{"formula": "amorphous SiO2 with 4.1 OH per nm²", "case": "inhibitor layer of hexamethyldisilazane (bound by SiMe3(NHSiMe3) + H* → SiC3H9* + SiC3H11N), 1.45 nm² cell", "xc": "rev-vdW-DF2//r2SCAN+rVV10", "remark": "r2SCAN+rVV10 missed its lab check on layers' densities and losses; one patch of a glass that a learned potential made; the slab has a lower form", "incremental reaction energy per molecule from 0 to 0.7 molecules per nm² [eV]": -0.81, "incremental reaction energy per molecule from 0.7 to 1.4 molecules per nm² [eV]": -0.83, "incremental reaction energy per molecule from 1.4 to 2.1 molecules per nm² [eV]": -0.57, "incremental reaction energy per molecule from 2.1 to 2.8 molecules per nm² [eV]": -0.37, "incremental reaction energy per molecule from 2.8 to 3.4 molecules per nm² [eV]": -0.06}
{"formula": "a-HfO₂ (6.7 OH/nm²)", "case": "inhibitor layer of imidazole (bound by imidazole + OH* → C3H3N2* + H2O), 1.19 nm² supercell", "xc": "ωB97M-V//r2SCAN+rVV10", "remark": "r2SCAN+rVV10 missed its lab check on layers' densities and losses; one patch of a glass that a learned potential made", "incremental reaction energy per molecule from 0 to 0.8 molecules per nm² [eV]": -0.01, "incremental reaction energy per molecule from 0.8 to 1.7 molecules per nm² [eV]": 0.46, "incremental reaction energy per molecule from 1.7 to 2.5 molecules per nm² [eV]": -0.09}
{"formula": "bare Mo(110)", "case": "inhibitor layer of C6H6 (bound by C6H6 → C6H5* + ½ H2), 1.54 nm² cell", "xc": "optB88-vdW//r2SCAN+rVV10", "remark": "r2SCAN+rVV10 missed its lab check on layers' densities and losses", "incremental reaction energy per molecule from 0 to 0.7 molecules per nm² [eV]": -1.65, "incremental reaction energy per molecule from 0.7 to 1.3 molecules per nm² [eV]": -1.45, "incremental reaction energy per molecule from 1.3 to 2 molecules per nm² [eV]": -1.43, "incremental reaction energy per molecule from 2 to 2.6 molecules per nm² [eV]": -1.08, "incremental reaction energy per molecule from 2.6 to 3.3 molecules per nm² [eV]": 0.78}
{"formula": "bare TiN(100)", "case": "inhibitor layer of pivalic acid (bound by tBuCOOH → C5H9O2* + ½ H2), 1.78 nm² cell", "xc": "r2SCAN+rVV10", "remark": "this method missed its lab check on layers' densities and losses; its electronic state is in doubt", "incremental reaction energy per molecule from 3.4 to 3.9 molecules per nm² [eV]": -0.95, "incremental reaction energy per molecule from 3.9 to 4.5 molecules per nm² [eV]": 0.19}